orthorhombic As3LaZn3(100) surface [Pnma] by r²SCAN → ionization potential 4.58 eV
rhombohedral ordered Sr0.25Ca0.75O(01-18) surface [R-3m] by r²SCAN → ionization potential 4.06 eV